Computed values

[HSE06 (relaxed in HSE06)] interstitial H in amorphous In-Ti oxide (In:Ti = 5:1) (remark: a learned potential made the glass; not checked against measurements): standard deviation over sites of the lowest single-hop barrier (charge +1, the proton moves to another O) = 0.32 eV
[HSE06] amorphous indium gallium magnesium oxide (In:Ga:Mg = 1:1:1 in atomic ratio) with interstitial hydrogen (remark: a learned potential made the glass; not checked against measurements; only 9 of 18 sites gave a value; a larger cell would probably lower r2SCAN's barrier at some sites): standard deviation over sites of the lowest single-hop barrier (charge -1, from H on metal to a hydroxyl) = 0.57 eV
[HSE06] interstitial O in amorphous In-Ga-Zn oxide (In:Ga:Zn = 3:1:1) (remark: a learned potential made the glass; not checked against measurements; it may sooner change its charge at most sites; a lower hop is often missed): standard deviation over sites of the lowest single-hop barrier (charge -2, the spare oxide ion moves on) = 0.37 eV, standard deviation over sites of the lowest single-hop barrier (charge 0, the O-O bond passes to another pair of O) = 0.24 eV
[HISS] O interstitial in amorphous In-Zn-O (In:Zn = 1:1) (remark: a learned potential made the glass; not checked against measurements; it may sooner change its charge at most sites; a lower hop is often missed; the sites that gave a value needn't be typical): standard deviation over sites of the lowest single-hop barrier (charge -2, the spare oxide ion moves on) = 0.34 eV
[HSE06 (relaxed in HSE06)] H interstitial in amorphous In-La-O (In:La = 5:1) (remark: a learned potential made the glass; not checked against measurements; a larger cell would probably lower r2SCAN's barrier at some sites): standard deviation over sites of the lowest single-hop barrier (charge -1, from H on metal to a hydroxyl) = 0.40 eV
[DD-PBE0] O_i in amorphous InGaZnO4 with a low mass density of 5.24 g/cm³ (remark: a learned potential made the glass; not checked against measurements; it may sooner change its charge at some sites; a lower hop is often missed; the sites that gave a value needn't be typical): standard deviation over sites of the lowest single-hop barrier (charge -2, the spare oxide ion moves on) = 0.43 eV
[HSE06 (relaxed in HSE06)] interstitial H in amorphous Ga-Sn-Zn oxide (Ga:Sn:Zn = 1:2:4) (remark: a learned potential made the glass; not checked against measurements): standard deviation over sites of the lowest single-hop barrier (charge +1, the proton moves to another O) = 0.29 eV, standard deviation over sites of the lowest single-hop barrier (charge -1, H moves among the metals) = 0.39 eV
[DD-PBE0] oxygen vacancy (V_O) in amorphous indium magnesium zinc oxide with In:Mg:Zn = 3:1:2 (remark: a learned potential made the glass; not checked against measurements): standard deviation over sites of the lowest single-hop barrier (charge +2, the vacancy moves) = 0.31 eV
[HSE06 (relaxed in HSE06)] H interstitial in amorphous In-Sc-O (In:Sc = 5:1) (remark: a learned potential made the glass; not checked against measurements): standard deviation over sites of the lowest single-hop barrier (charge +1, the proton moves to another O) = 0.26 eV
[DD-PBE0] oxygen vacancy in amorphous Ga–Zn–O (Ga:Zn = 1:1) (remark: a learned potential made the glass; not checked against measurements): standard deviation over sites of the lowest single-hop barrier (charge +2, the vacancy moves) = 0.45 eV
[DD-PBE0] substitutional H on an O site in a-In2O3 (150-atom supercells) (remark: a learned potential made the glass; not checked against measurements; in r2SCAN it would probably ionise first at most sites): standard deviation over sites of the lowest single-hop barrier (charge +1, H moves among the metals) = 0.54 eV
[r2SCAN] oxygen vacancy in amorphous In–Si–O (In:Si = 14:1) (remark: a learned potential made the glass; not checked against measurements): standard deviation over sites of the lowest single-hop barrier (charge +2, the vacancy moves) = 0.38 eV
[HSE06] substitutional F at the O site in a-InGaZnO with In:Ga:Zn = 1:1:4 (remark: a learned potential made the glass; not checked against measurements; a lower hop is often missed; one hop doesn't show how mobile it is): standard deviation over sites of the lowest single-hop barrier (charge +1, F moves to another place) = 0.65 eV
[DD-PBE0] F interstitial in amorphous In-Zn-O (In:Zn = 1:3) (remark: a learned potential made the glass; not checked against measurements; a lower hop is often missed; one hop doesn't show how mobile it is): standard deviation over sites of the lowest single-hop barrier (charge -1, F moves to another place) = 0.37 eV
[HSE06] oxygen vacancy (V_O) in amorphous indium gallium zinc oxide with In:Ga:Zn = 1:3:2 (remark: a learned potential made the glass; not checked against measurements): standard deviation over sites of the lowest single-hop barrier (charge +2, the vacancy moves) = 0.31 eV
[DD-PBE0] H interstitial in amorphous In-Sn-O (In:Sn = 9:1) (remark: a learned potential made the glass; not checked against measurements; in r2SCAN it would probably ionise first at some sites; a larger cell would probably lower r2SCAN's barrier at some sites): standard deviation over sites of the lowest single-hop barrier (charge -1, H moves among the metals) = 0.26 eV
[DD-PBE0] an O vacancy in amorphous In-Ga oxide (In:Ga = 1:5) (remark: a learned potential made the glass; not checked against measurements; only 16 of 32 sites gave a value; in r2SCAN it would probably ionise first at most sites; a larger cell would probably lower r2SCAN's barrier at most sites): standard deviation over sites of the lowest single-hop barrier (charge 0, the vacancy moves) = 0.66 eV
[r2SCAN] H interstitial in amorphous Ga-Zn-O (Ga:Zn = 1:2) (remark: a learned potential made the glass; not checked against measurements; in r2SCAN it would probably ionise first at some sites): standard deviation over sites of the lowest single-hop barrier (charge -1, H moves among the metals) = 0.30 eV
[HSE06] H interstitial in amorphous In-Sn-O (In:Sn = 1:1) (remark: a learned potential made the glass; not checked against measurements): standard deviation over sites of the lowest single-hop barrier (charge +1, the proton moves to another O) = 0.37 eV
[HSE06 (relaxed in HSE06)] substitutional hydrogen on an oxygen site, H_O, in amorphous indium tin zinc oxide (In:Sn:Zn = 1:1:1) (remark: a learned potential made the glass; not checked against measurements; in r2SCAN it would probably ionise first at some sites): standard deviation over sites of the lowest single-hop barrier (charge +1, from H on metal to a hydroxyl) = 0.35 eV, standard deviation over sites of the lowest single-hop barrier (charge +1, H moves among the metals) = 0.48 eV